We ran DFT-r2SCAN on RbAs<sub>4</sub>O<sub>6</sub>I in P6/mmm, #191 and found that its r2SCAN gap without the coupling is 3.04 eV.

When FeIrBr6 in P-31c is calculated with r2SCAN+U+rVV10, the Curie Weiss temperature is -46 K.